Crystal & System & Theory & Remark & Preferred charge state in the p-type limit (Fermi level at the Si0.25Ge0.75 VBM) [e] & Stable charge state at the CBM of Si0.25Ge0.75 [e] \\
\hline
V_Ge near the interface of SiO2 on strain-relaxed Si0.25Ge0.75(001) & distance into Si0.25Ge0.75 from interface 2: 2.1 Å, first coordination shell of 2 Ge and 2 Si & HISS & one site in one model; shallow levels aren't counted; the carrier is trapped on other atoms nearby & 0.00 & -2 \\